Calculated properties

Compound & Symmetry & System & Theory & Remark & Formation energy relative to that of another arrangement of the same pair [eV] & Formation energy relative to the most stable C site in the extreme Ti-rich limit, where a native defect has zero formation energy [eV] & Formation energy relative to the most stable C site in the extreme Si-rich limit, where a native defect has zero formation energy [eV] & Defect formation energy relative to the lowest-energy C site, with chemical potentials halfway between their extremes [eV] \\
\hline
titanium disilicide (TiSi$_{2}$) & No. 63 & complex of a Ti-site vacancy and an interstitial C atom (V$_{\mathrm{Ti}}$–C$_{\mathrm{i}}$), in a hole beside the vacant site & r²SCAN & not checked against measurements & -0.06 & 2.86 & 0.00 & 1.04 \\